DFT results

[r²SCAN+rVV10] α-quartz SiO2(0001) with 9.7 geminal silanols per nm², etch step (*O)2SiF(OH) + HCl(g) → (*O)SiClF(OH) + *OH (HCl breaking the Si-O back bond), 1.44 nm² cell (remark: the saddle covers only part of the step): interatomic Si-Cl distance in the activated complex (bond made by the reaction) = 2.28 Å, interatomic O-H distance in the activated complex (bond made by the reaction) = 0.99 Å, chlorine-hydrogen distance in the transition-state geometry, for the bond that breaks = 2.54 Å, silicon-oxygen distance in the transition-state geometry, for the bond that breaks = 1.88 Å, ν_imag of the transition state (lower bound) = 58 cm⁻¹
[r²SCAN+rVV10] Si(111) surface with each topmost Si atom capped by a single OH, etch step (*Si)3Si(OH) + HCl(g) → (*Si)3SiCl + H2O(g) (HCl replacing OH), 1.15 nm² cell (remark: the saddle covers only a later part of the step): Si-Cl distance at the transition state (a bond that the reaction forms) = 2.48 Å, O-H distance at the transition state (a bond that the reaction forms) = 0.97 Å, chlorine–hydrogen separation in the transition state for the bond that breaks = 2.59 Å, silicon–oxygen separation in the transition state for the bond that breaks = 1.95 Å